Simulation summary

hexagonal CuSb in P6₃/mmc, (112̄2) facet; r2SCAN+rVV10; work function 4.60 eV
tetragonal Sc₂CoAl₈ in P4/mmm, (112) facet, spin polarization neglected; r2SCAN; work function 4.21 eV
hexagonal MgAg₅ in P6̄2m, (101̄0) facet; r2SCAN; work function 4.09 eV
hexagonal MnAl₂Si in P6₃/mmc, (213̄0) facet; r2SCAN; work function 4.43 eV
monoclinic Fe₈Co₂Ga in C2/m, (501̄) facet; r2SCAN; work function 3.87 eV
TiNb3C4 in Cmmm, (201) surface; r2SCAN; work function 3.63 eV
orthorhombic LaNiIn₄ in Cmcm, (150) facet, spin polarization neglected; r2SCAN; work function 3.86 eV
D019 Ni₃In, (112̄0) facet; r2SCAN; work function 4.24 eV